First-principles data

Task: estimate the HSE06@PBE result for SiGe5N8 [Pm] (+1.5% biaxial strain in the (001) plane).
Answer: theoretical smallest direct gap 3.858 eV

Q: What does DFT-LDA give for InGaSSe [R3m] (-3% uniaxial strain along [11-20])?
A: The theoretical smallest direct gap is 0.902 eV.